Simulation summary

Task: estimate the PBEsol+DMFT result for V2MnCo9 in P4/mmm.
Answer: maximum long-time d-shell magnetic moment in the paramagnetic phase 1.782 Bohr magnetons and largest instantaneous d-shell magnetic moment 2.603 Bohr magnetons

Task: estimate the LDA result for arsenic at the nitrogen position in Ba2NH in P-3m1 (sublattice concentration 1/9) (remark: doubtful: it includes the strain energy of another functional's geometry).
Answer: substitutional energy 0.50 eV

Task: estimate the PBEsol result for PbCdOCl2(010) in P21/c (film thickness 18.1 Å).
Answer: CBM depth below vacuum 3.64 eV

Task: estimate the PBEsol result for ordered ZnTe0.6Se0.4 in C2.
Answer: max. Γ phonon freq. (computed cell) 212.1 cm⁻¹ and hole eff. mass (directional harmonic avg.) 0.213 mₑ

Q: What does r2SCAN give for La2PtAs2(10-10) in P63/mmc (film thickness 7.5 Å)?
A: The electronic density of states near the Fermi level (within about 0.2 eV) is 0.337 states/eV per atom.

Task: estimate the r2SCAN result for ThRuSi3 in I4mm.
Answer: electronic density of states near the Fermi level (within about 0.4 eV) 0.346 states/eV per atom

Q: What does r2SCAN-L give for Ti substituting for V (site 1 of 2) in HfV2MoO6 in R3 (1 in 8) (remark: doubtful)?
A: The substitutional energy is -4.87 eV.

Task: estimate the r2SCAN result for In2Ga3AsSb4 in Imm2.
Answer: lattice constant a 4.386 Å, lattice parameter b 4.398 Å, c 31.11 Å, mass per unit volume 5.538 g/cm³, average nearest-neighbor distance 2.654 Å and minimum nearest-neighbour distance 2.554 Å

Task: estimate the vdW-DF-cx result for V3MnGa2C2 in P3m1.
Answer: electronic density of states near the Fermi level (within about 0.4 eV) 0.605 states/eV per atom, electron spin polarization in an energy window around EF 4.96 % and largest on-site spin moment 2.192 Bohr magnetons

Q: What does HISS give for HfTaNb6 in Amm2?
A: The electronic density of states near the Fermi level (within about 0.4 eV) is 0.971 states/eV per atom.

Q: What does v2-sregTM give for the (10-10) surface of Mg2NiSi in P63/mmc (10.6 Å film)?
A: The vacuum work function is 3.53 eV.

Q: What does mBEEF give for phosphorus at the selenium position (3-fold site) in BiSb5Se2Te7 in P3m1 (sublattice concentration 1/6) (remark: doubtful: it includes the strain energy of another functional's geometry)?
A: The substitutional energy is 1.37 eV.

Task: estimate the PBEsol+D3(BJ)+U result for EuZn2SiGe in Cmcm (remark: doubtful: it includes the strain energy of another functional's geometry).
Answer: alloy formation enthalpy from the I4/mmm parent compounds EuZn2Si2 and EuZn2Ge2 2.788 meV per atom

Task: estimate the r2SCAN result for LaVNiP2(100) in I-4m2 (film thickness 5.7 Å).
Answer: surface formation energy 1.61 J m-2

Q: What does HSEsol give for Mg3SSe2(100) in Immm (film thickness 3.8 Å)?
A: The theoretical energy band gap is 2.99 eV.

Q: What does HSE06 give for Mg substituting for Ge in ZnGeO3 in Pnma (1 in 8)?
A: The theoretical largest spacing between adjacent energy levels near the Fermi level is 3.401 eV, the theoretical energy of the lowest unoccupied state relative to the highest occupied state is 0.435 eV, the total spin magnetic moment of the cell is 2 Bohr magnetons and the largest on-site spin moment is 0.257 Bohr magnetons.